Calculated properties

Task: estimate the r2SCAN+rVV10 result for KSi2O4Br (C2/m).
Answer: net magnetization 0.00 μB/atom